First-principles data

formula & functional & remark & result \\
\hline
amorphous 38.7Si$_{3}$N$_{4}$·61.3AlN & r²SCAN+rVV10 & a learned potential made the glass & harmonic heat capacity (500 K) 0.969 J/(g K); harmonic heat capacity (600 K) 1.04 J/(g K) \\
a-(La$_{2}$O$_{3}$)$_{0.46}$(ZrO$_{2}$)$_{0.234}$(HfO$_{2}$)$_{0.175}$(TiO$_{2}$)$_{0.131}$ & r²SCAN+rVV10 & a learned potential made the glass & harmonic heat capacity (500 K) 0.399 J/(g K); harmonic heat capacity (600 K) 0.409 J/(g K) \\
a-Hf$_{0.8}$Y$_{0.12}$Sr$_{0.08}$O$_{1.7}$N$_{0.11}$ & r²SCAN+rVV10 & a learned potential made the glass & harmonic heat capacity (500 K) 0.333 J/(g K); harmonic heat capacity (600 K) 0.343 J/(g K) \\
a-Ge$_{23}$As$_{35}$Se$_{42}$ (at.%) & r²SCAN+rVV10 & a learned potential made the glass & harmonic heat capacity (500 K) 0.321 J/(g K); harmonic heat capacity (600 K) 0.323 J/(g K) \\
amorphous B59H41 at 1.820 g/cm³ & r²SCAN+rVV10 & a learned potential made the glass; the glass is under strong stress & harmonic heat capacity (500 K) 2.18 J/(g K); harmonic heat capacity (600 K) 2.44 J/(g K) \\
a-(HfO$_{2}$)$_{0.901}$(La$_{2}$O$_{3}$)$_{0.099}$ & r²SCAN+rVV10 & a learned potential made the glass & harmonic heat capacity (100 K) 0.122 J/(g K); harmonic heat capacity (150 K) 0.178 J/(g K); harmonic heat capacity (200 K) 0.222 J/(g K); harmonic heat capacity (250 K) 0.254 J/(g K); harmonic heat capacity (300 K) 0.278 J/(g K); harmonic heat capacity (400 K) 0.307 J/(g K) \\
amorphous Ni70B30 & r²SCAN & a learned potential made the glass & harmonic heat capacity (100 K) 0.225 J/(g K); harmonic heat capacity (150 K) 0.326 J/(g K); harmonic heat capacity (200 K) 0.393 J/(g K); harmonic heat capacity (250 K) 0.437 J/(g K); harmonic heat capacity (300 K) 0.467 J/(g K); harmonic heat capacity (400 K) 0.504 J/(g K) \\
a-(Al$_{2}$O$_{3}$)$_{0.515}$(BaO)$_{0.485}$ & r²SCAN+rVV10 & a learned potential made the glass & harmonic heat capacity (100 K) 0.210 J/(g K); harmonic heat capacity (150 K) 0.305 J/(g K); harmonic heat capacity (200 K) 0.382 J/(g K); harmonic heat capacity (250 K) 0.444 J/(g K); harmonic heat capacity (300 K) 0.493 J/(g K); harmonic heat capacity (400 K) 0.560 J/(g K) \\